Calculated properties

DFT-r2SCAN run on BaPt3P (space group P4/nmm) finished: barium 5d density of states at the Fermi energy per eV per barium atom = 0.13, platinum 5d density of states at the Fermi energy per eV per platinum atom = 0.44, phosphorus 3p density of states at the Fermi energy per eV per phosphorus atom = 0.58
DFT-r2SCAN run on intermetallic La3Cu2Sn3 (space group Cmcm, orthorhombic) finished: lanthanum 5d density of states at the Fermi energy per eV per lanthanum atom = 0.75, lanthanum 4f density of states at the Fermi energy per eV per lanthanum atom = 0.066, copper 3d density of states at the Fermi energy per eV per copper atom = 0.095, tin 5s density of states at the Fermi energy per eV per tin atom = 0.021, tin 5p density of states at the Fermi energy per eV per tin atom = 0.28
DFT-r2SCAN run on strontium palladium arsenide (Sr3Pd4As4) (space group Immm, orthorhombic) finished: strontium 4d density of states at the Fermi energy per eV per strontium atom = 0.30, palladium 4d density of states at the Fermi energy per eV per palladium atom = 0.42, arsenic 4s density of states at the Fermi energy per eV per arsenic atom = 0.048, arsenic 4p density of states at the Fermi energy per eV per arsenic atom = 0.57
DFT-r2SCAN run on intermetallic NiRh2Ir (space group I4/mmm, tetragonal) finished: nickel 3d density of states at the Fermi energy per eV per nickel atom = 1.16, rhodium 4d density of states at the Fermi energy per eV per rhodium atom = 0.94, iridium 5d density of states at the Fermi energy per eV per iridium atom = 0.81